Simulation summary

Compound; System; Method; Remark; Result
4 atomic planes of hcp Ru(0001) sandwiched between two fcc Ir(111) electrodes; listed from the bottom up, strained by up to 0.4%, close-packed rows parallel, the two leads aligned; RPBE; "the same calculation in r2SCAN missed its lab check; an idealized interface"; W_ad of the Ru/upper Ir interface 4.60 J/m2
hcp Ru(0001) / 6 atomic planes of Ta-terminated anti-CdI2-type Ta2N(0001) / hcp Ru(0001) junction; listed from the bottom up, matched at 9:7:9 surface cells, strained by up to 0.2%, each crystal's close-packed rows turned from the last one's by 19° then 19°; PBEsol; "the same calculation in r2SCAN missed its lab check; an idealized interface"; work of adhesion W_ad of the interface between Ta2N and the top Ru layer 5.74 J/m2
the fcc Cu(111) / 7 atomic planes of N-terminated WC-type TaN(0001) / fcc Cu(111) junction; listed from the bottom up, matched at 4:3:4 surface cells, strained by up to 0.4%, each crystal's close-packed rows turned from the last one's by 30° then 30°, the two leads twinned; PBEsol; "the same calculation in r2SCAN missed its lab check; an idealized interface"; work of adhesion W_ad of the interface between TaN and the top Cu layer 2.50 J/m2
the Ti-terminated rock-salt TiN(111) / fcc Cu(111) junction; listed from the bottom up, matched at 9:13 surface cells, strained by up to 0.8%, each crystal's close-packed rows turned from the last one's by 14°; RPBE; "the same calculation in r2SCAN missed its lab check; an idealized interface"; Cu-on-TiN work of adhesion 3.04 J/m2
fcc Cu(111) / L12 Al3Zr(111) junction; listed from the bottom up, matched at 16:3 surface cells, strained by up to 0.5%, each crystal's close-packed rows turned from the last one's by 30°; PBEsol; "the same calculation in r2SCAN missed its lab check; an idealized interface"; Cu/Al3Zr work of adhesion, Cu lower and Al3Zr upper 2.65 J/m2
the hcp Ru(0001) / 7 atomic planes of Ta-terminated WC-type TaN(0001) / hcp Ru(0001) junction; listed from the bottom up, matched at 16:13:16 surface cells, strained by up to 1.4%, each crystal's close-packed rows turned from the last one's by 14° then 14°; r2SCAN; "this method missed its lab check; an idealized interface; it has moments that may be an artifact"; work of adhesion W_ad of the interface between TaN and the top Ru layer 5.56 J/m2
hcp Ru(0001) / C2/m Al8Mo3(010) junction; listed from the bottom up, matched at 14:1 surface cells, strained by up to 2.4%, each crystal's close-packed rows turned from the last one's by 9°; r2SCAN; "this method missed its lab check; an idealized interface; it has moments that may be an artifact"; Ru/Al8Mo3 work of adhesion, Ru lower and Al8Mo3 upper 4.14 J/m2
hcp-Os(0001)/fcc-Cu(111) heterointerface; listed from the bottom up, matched at 13:16 surface cells, strained by up to 1.2%, each crystal's close-packed rows turned from the last one's by 14°; PBEsol; "the same calculation in r2SCAN missed its lab check; an idealized interface"; work of adhesion between bottom Os and top Cu 3.83 J/m2